monoclinic Zn$_{2}$MnPd$_{2}$O$_{8}$ [C2/m, monoclinic] by r2SCAN meta-GGA → elastic stiffness C46 -19.1 GPa
AgMgPt2O6 [Cmmm] by r2SCAN meta-GGA → number of electrons in occupied 4d states per Ag atom 9.4, centroid of the occupied Ag 4d PDOS (E$_{VBM}$ = 0) -4.53 eV, number of electrons in occupied 5d states per Pt atom 7.6, centroid of the occupied Pt 5d PDOS (E$_{VBM}$ = 0) -4.45 eV, number of electrons in occupied 2p states per O atom 5.0, centroid of the occupied O 2p PDOS (E$_{VBM}$ = 0) -4.63 eV
Gd4Ni13C4 [Cmmm] by r2SCAN meta-GGA → logarithmic derivative of the magnetic moment with respect to volume 0.37, modulus of hydrostatic compression 166 GPa
tetragonal Ti$_{2}$Pd$_{9}$Bi [P4/mmm, tetragonal] by r2SCAN meta-GGA → calculated VBM–CBM gap 0.00 eV
tetragonal SrAu$_{2}$F$_{12}$ [P$\bar{4}$m2, tetragonal] by r2SCAN+rVV10 shifted to the HSE06 gap → zero-frequency electronic refractive index 1.70, optical permittivity ε$_{opt}$ 2.88, refractive index at a wavelength of 589 nm 1.74, static electronic birefringence 0.010, 589 nm birefringence 0.009, Abbe no. 23
rhombohedral Sr$_{4}$IrO$_{6}$ [R$\bar{3}$c, rhombohedral] by HSE06 hybrid DFT → calculated VBM–CBM gap 1.41 eV
Ru2FeAl [P4/mmm] by r2SCAN meta-GGA → largest local spin moment inside an integration sphere 2.97 μB
hexagonal La$_{2}$PtSi$_{3}$ [P6/mmm, hexagonal] by r2SCAN meta-GGA → unscreened plasma frequency 2.98 eV, root-mean-square Fermi velocity 3.95 ×10⁵ m/s, ρ·λ 22.6 ×10⁻¹⁶ Ω m², plasma frequency along the direction where it is lowest 2.91 eV, Drude plasma energy (maximum over directions) 3.12 eV, ρλ product along the best axis 20.4 ×10⁻¹⁶ Ω m²
tetragonal LaPt$_{2}$Al$_{9}$ [I4$_{1}$/amd, tetragonal] by r2SCAN meta-GGA → unscreened Drude ħω_p 3.42 eV, lowest principal unscreened plasma frequency 2.52 eV, energy of the lowest plasmon mode 15.84 eV, plasmonic quality factor −ε$_{1}$/ε$_{2}$ at 633 nm 0.25, opaque-surface solar absorptance α$_{sol}$ 33 %, daylight transmittance of a 10 nm film 16 %
K3Li2F6 [Fmmm] by r2SCAN meta-GGA → Li–F nearest-neighbor distance 1.84 Å, K–F nearest-neighbor distance 2.61 Å
monoclinic TlYP$_{2}$S$_{6}$ [P2$_{1}$, monoclinic] by r2SCAN shifted to the HSE06 gap → zero-frequency electronic refractive index 2.43, optical permittivity ε$_{opt}$ 5.89, refractive index at a wavelength of 589 nm 2.56, static electronic birefringence 0.083, 589 nm birefringence 0.089, Abbe no. 14
rhombohedral Y$_{3}$Pt$_{7}$Ag$_{2}$ [R$\bar{3}$m, rhombohedral] by r2SCAN meta-GGA → unscreened Drude ħω_p 2.94 eV, lowest principal unscreened plasma frequency 2.77 eV, plasmonic quality factor −ε$_{1}$/ε$_{2}$ at 633 nm 0.06, opaque-surface solar absorptance α$_{sol}$ 38 %, daylight transmittance of a 10 nm film 18 %, width of the photon-energy range with hyperbolic dispersion 0.00 eV
monoclinic Ca$_{3}$LaFe$_{4}$O$_{12}$ [Pm, monoclinic] by r2SCAN+U → cell volume per atom 11.1 Å^3/atom
monoclinic Sn$_{4}$SbTeSe$_{2}$ [P2/m, monoclinic] by r2SCAN+rVV10 → orbital-resolved DOS at E$_{F}$ for Se 4p (eV⁻¹ per Se atom) 0.35
orthorhombic SrAg$_{2}$InGa [Imm2, orthorhombic] by r2SCAN meta-GGA → average QTAIM charge of Sr 1.42 e, average QTAIM charge of Ag -0.52 e, average QTAIM charge of In -0.05 e, average QTAIM charge of Ga -0.32 e
monoclinic CsMnS$_{2}$ [C2/m, monoclinic] by HSE06 hybrid DFT → calculated VBM–CBM gap 1.23 eV
monoclinic NiCuSb$_{4}$ [P2$_{1}$/c, monoclinic] by r2SCAN meta-GGA → unscreened plasma frequency 4.47 eV, root-mean-square Fermi velocity 5.92 ×10⁵ m/s, ρ·λ 15.3 ×10⁻¹⁶ Ω m², plasma frequency along the direction where it is lowest 4.42 eV, Drude plasma energy (maximum over directions) 4.54 eV, ρλ product along the best axis 14.7 ×10⁻¹⁶ Ω m²
monoclinic TlCdBr$_{2}$F [P2$_{1}$/m, monoclinic] by r2SCAN+rVV10 → mean atoms-in-molecules (AIM) basin volume for Tl 32.0 Å3, mean atoms-in-molecules (AIM) basin volume for Cd 16.4 Å3, mean atoms-in-molecules (AIM) basin volume for Br 35.0 Å3, mean atoms-in-molecules (AIM) basin volume for F 14.5 Å3
monoclinic Rb$_{2}$MoO$_{4}$ by r2SCAN meta-GGA → number of electrons in occupied 4p states per Rb atom 6.0, centroid of the occupied Rb 4p PDOS (E$_{VBM}$ = 0) -8.33 eV, number of electrons in occupied 4d states per Mo atom 3.5, centroid of the occupied Mo 4d PDOS (E$_{VBM}$ = 0) -2.99 eV, number of electrons in occupied 2p states per O atom 4.9, centroid of the occupied O 2p PDOS (E$_{VBM}$ = 0) -1.31 eV
tetragonal Hf$_{5}$Co$_{2}$Pt [I4/mcm, tetragonal] by r2SCAN meta-GGA → cell volume per atom 18.0 Å^3/atom
monoclinic Bi$_{2}$AsSe [P2/c, monoclinic] by r2SCAN+rVV10 → mean atoms-in-molecules (AIM) basin volume for Bi 27.0 Å3, mean atoms-in-molecules (AIM) basin volume for As 26.9 Å3, mean atoms-in-molecules (AIM) basin volume for Se 28.5 Å3
orthorhombic La$_{2}$RhIn$_{3}$ [Pmm2, orthorhombic] by r2SCAN meta-GGA → number of electrons in occupied 5d states per La atom 2.1, mean energy of the filled lanthanum 5d states measured from the Fermi level -2.02 eV, number of electrons in occupied 4f states per La atom 0.2, mean energy of the filled lanthanum 4f states measured from the Fermi level -1.27 eV, number of electrons in occupied 4d states per Rh atom 8.4, mean energy of the filled rhodium 4d states measured from the Fermi level -1.93 eV
monoclinic Na$_{4}$PbGe$_{2}$S$_{6}$ [C2, monoclinic] by r2SCAN meta-GGA → ΔE$_{f}$ -1.00 eV per atom
Y4CoB14 [P4/mnc] by r2SCAN meta-GGA → cell volume per atom 10.3 Å^3/atom
K3LuAs2 [Ibam] by r2SCAN+rVV10 → electron mass parallel to the c-axis 0.29 m_0, effective electron mass in the a direction 0.36 m_0, b-axis electron effective mass 0.41 m_0
tetragonal Ti$_{4}$MnIr$_{3}$ [I4/mmm, tetragonal] by r2SCAN meta-GGA → D(E$_{F}$) 0.73 per eV per atom
triclinic C$_{12}$H$_{14}$N$_{2}$O$_{2}$ [P$\bar{1}$, triclinic] by r2SCAN+rVV10 → hole eff. mass (a direction) 2.1 m_0
orthorhombic Nb$_{4}$RuIr$_{3}$ [Pmmm, orthorhombic] by r2SCAN meta-GGA → unscreened Drude ħω_p 7.18 eV, lowest principal unscreened plasma frequency 6.96 eV, energy of the lowest plasmon mode 12.99 eV, opaque-surface solar absorptance α$_{sol}$ 35 %, daylight transmittance of a 10 nm film 12 %, width of the photon-energy range with hyperbolic dispersion 0.00 eV
tetragonal ScPd$_{5}$Ag$_{2}$ [I4/mmm, tetragonal] by r2SCAN meta-GGA → cell volume per atom 15.9 Å^3/atom
rhombohedral HfZr$_{3}$C$_{3}$N [R3m, rhombohedral] by r2SCAN meta-GGA → average QTAIM charge of Hf 2.04 e, average QTAIM charge of Zr 2.04 e, average QTAIM charge of C -2.09 e, average QTAIM charge of N -1.88 e
orthorhombic Ba$_{2}$NiF$_{6}$ [Cmce, orthorhombic] by r2SCAN+U shifted to the HSE06 gap → refractive index along the a axis at 589 nm 1.53, n (E ∥ b, λ = 589 nm) 1.52, n$_{c}$(589 nm) 1.52
orthorhombic VMnFe$_{14}$ [Cmmm, orthorhombic] by r2SCAN meta-GGA → number of electrons in occupied 3d states per V atom 3.9, mean energy of the filled vanadium 3d states measured from the Fermi level -2.48 eV, number of electrons in occupied 3d states per Mn atom 5.8, mean energy of the filled manganese 3d states measured from the Fermi level -2.02 eV, number of electrons in occupied 3d states per Fe atom 6.8, mean energy of the filled iron 3d states measured from the Fermi level -2.37 eV